r²SCAN, of the electrons alone, at long wavelengths gives RbVTeO6 [P41] a refractive index of 2.163 and a birefringence of 0.067.
HSE06 predicts that CsBiF₆ [R3̄] has a calculated band gap of 5.39 eV.
r²SCAN predicts that TlPb₂Ta₃O₁₀ [Cmcm] has an electrons' least distance to the next band, among the states near their edge of 0.00 eV, a holes' least distance to the next band, among the states near their edge of 0.78 eV, a distance from the electrons' edge to the other spin's of 0.00 eV and a distance from the holes' edge to the other spin's of 0.00 eV.
r²SCAN+rVV10 predicts that Ba₂BiI [R3̄m] has a density of 5.50 g/cm³, an energy above competing phases of -15 meV/atom and a cohesive energy of 3.70 eV/atom.
HSE06 gives NaYTe₂ [R3̄m] a formation energy of -1.55 eV/atom.
r²SCAN predicts that Mn₈Be₃B₆ [Cmmm] has a calculated band gap of 0.00 eV.
r²SCAN gives InOCl [Pmmn] a hole mass in the heaviest direction of 14.85 mₑ, a holes' distance to the next band at their edge of 0.00 eV, an electrons' least distance to the next band, among the states near their edge of 2.54 eV, a holes' least distance to the next band, among the states near their edge of 0.00 eV, a distance from the electrons' edge to the other spin's of 0.00 eV and a distance from the holes' edge to the other spin's of 0.00 eV.
r²SCAN+D4 gives Ti2O3(CNO)2 [P-1] a lowest optical vibration at Γ of 86 cm⁻¹, a highest vibration at Γ, with the longitudinal shift of 2281 cm⁻¹, a total width of the hyperbolic ranges of 711 cm⁻¹ and a lowest polar vibration of 86 cm⁻¹.